Simulation summary

compound  space group  case  functional  remark  calculated width of the largest electronic gap close to EF [eV]  observed
GeS2  Fdd2  W substituting for Ge (site 2 of 2), 1 in 12  r²SCANh  doubtful  1.220  undoped GeS2 (amorphous): optical gap = 3.07 eV (298 K, Tauc gap)